Computed values

SnS-type single-layer SnGeSeTe (top sublayer Ge + Se, bottom sublayer Sn + Te), structural relaxation initialized in a polar state by DFT-LDA (remark: not checked against measurements; the polarization's branch is taken from another method; another form is lower than the polar one) => 2D polarization (in-plane) 309 pC/m, effective charge per metal atom averaged over the polar displacement 5.2 e